CsCl-type TlCl: theory against experiment

### Bulk modulus
| source | value | notes |
|---|---|---|
| vdW-DF-cx | 29.2 GPa | calculated |
| optB88-vdW | 28.1 GPa | calculated |
| r2SCANh | 28.1 GPa | calculated |
| GGA-PBEsol | 30.1 GPa | calculated |
| RPA, on the r2SCAN+rVV10 structure | 29.3 GPa | calculated |
| BLYP | 18 GPa | calculated |
| HSE | 23 GPa | calculated |
| GGA-PBE | 22.1 GPa | calculated |
| PBE0 | 23.7 GPa | calculated |
| r2SCAN+rVV10 | 31.9 GPa | calculated |
| rVV10 | 30.7 GPa | calculated |
| LDA | 37.29 GPa | calculated |
| vdW-DF2 | 23.5 GPa | calculated |
| r²SCAN | 28.1 GPa | calculated |
| experiment | 23.5 GPa | - |

### TO phonon
| source | value | notes |
|---|---|---|
| optB88-vdW | 56.5 cm⁻¹ | calculated |
| r²SCAN | 45.9 cm⁻¹ | calculated |
| r2SCAN+rVV10 | 61.2 cm⁻¹ | calculated |
| PBE0 | 27.3 cm⁻¹ | calculated |
| r2SCANh | 45 cm⁻¹ | calculated |
| HSE | 22 cm⁻¹ | calculated |
| MS2 | 50.8 cm⁻¹ | calculated |
| LDA | 64 cm⁻¹ | calculated |
| r2SCAN0 | 43.2 cm⁻¹ | calculated |
| vdW-DF-cx | 62 cm⁻¹ | calculated |
| HSEsol | 46.1 cm⁻¹ | calculated |
| GGA-PBEsol | 50.2 cm⁻¹ | calculated |
| r2SCAN-L | 48.8 cm⁻¹ | calculated |
| rVV10 | 61.9 cm⁻¹ | calculated |
| experiment | 63 cm⁻¹ | infrared reflectivity oscillator fit |
| experiment | 63.71 cm⁻¹ | - |
| experiment | 64 cm⁻¹ | far-infrared spectroscopy |

### Transverse speed of sound
| source | value | notes |
|---|---|---|
| PET-MAD-S 1.6 (machine-learned potential) | 1.239 km/s | calculated |
| GGA-PBEsol | 1.262 km/s | calculated |
| PET-OMAD-S (machine-learned potential) | 1.211 km/s | calculated |
| LDA | 1.35 km/s | calculated |
| r2SCAN+rVV10 | 1.35 km/s | calculated |
| GGA-PBE | 1.091 km/s | calculated |
| experiment | 1.159 km/s | CsCl type, 298 K, Hill average from single-crystal constants, ultrasonic pulse |
| experiment | 1.147 km/s | CsCl type, 300 K, Hill average from single-crystal constants, ultrasonic pulse |